Calculated properties

Calculations on Al2Cd3La [P6/mmm] with HSE12s+SOC yield a N(E) within ~0.2 eV of EF of 0.518 states/eV per atom. Calculations on BGaP2 [P3m1] with DFT (PBEsol) yield a volume of 15.6 Å³/atom. With r2SCAN+SOC, we obtain for Ta2V4C3 [P3m1] a volume of 11.8 Å³/atom. With hybrid DFT (HSE06), we obtain for MgHg3Se2Te2 [Cmm2] a theoretical E_gap of 0.64 eV. Calculations on C2F2InO6Rb5 [Pm] with hybrid DFT (HSE06) yield a ΔHf of -1.88 eV per atom. With DFT (r2SCAN), we obtain for ScSb2O4Cl [P4/mmm] a crystal density of 5.487 g/cm³, a mean NN distance of 2.288 Å, an a-axis lattice constant of 3.681 Å, a cell parameter along the c axis of 8.664 Å and an average distance from the Sc site to its 8 nearest neighbors of 2.250 Å. With SevenNet-0 (machine-learned potential), we obtain for TiMoPtAl [Pmmm] an incompressibility of 199 GPa. With PET-OMAD-S (machine-learned potential), we obtain for CMo2Zn [P-6m2] an incompressibility of 202 GPa. Calculations on CsHO [Cmc21] with AFQMC yield a cohesive energy per atom of 3.407 eV per atom. Calculations on CoSiV [F-43m] with AM05 yield a conduction-band effective mass of 0.34 m_0. With hybrid DFT (HSE06), we obtain for Ba2IN [P63/mmc] (0.5 GPa) a theoretical smallest valence-to-conduction band gap at the same k-point of 2.075 eV. With hybrid DFT (HSE06), we obtain for Cu2Ga2ScY [P-3m1] (remark: without LO-TO splitting) an ω_max(Γ) of 237 cm-1. With hybrid DFT (HSE06), we obtain for BiCaPd [F-43m] (remark: doubtful: it includes the strain energy of another functional's geometry) a ΔHf of -0.83 eV per atom. Calculations on AgFeO6Sr2 [R-3] with DFT (PBEsol) yield a crystal density of 6.034 g/cm³, a mean NN distance of 2.009 Å, an a-axis lattice constant of 5.596 Å, a cell parameter along the c axis of 13.24 Å and an average distance from the Ag site to its 6 nearest neighbors of 2.106 Å. With DFT (PBEsol), we obtain for L12 Ni3Ti [Pm-3m] a second-order elastic constant C44 of 134.5 GPa, a direction-averaged ωp of 2.545 eV, a (ρλ)_avg over directions of 33.62 10⁻¹⁶ Ω m², a νH of 0.284, a longitudinal acoustic velocity (polycrystalline average) of 6.626 km/s and a transverse sound velocity vt of the polycrystalline aggregate of 3.640 km/s. With DFT-LDA, we obtain for Au5Cu [P4/mmm] a theoretical E_gap of 0.00 eV.